We ran r²SCAN-L on B19 PdTi [No. 51] and found that its spin moment at the Ti site is 0.00 μB.

We ran optB86b-vdW on Ni$_{2}$Ti$_{4}$O [No. 227] and found that its spin moment at the Ti site is 0.07 μB and its spin moment at the Ni site is 0.06 μB.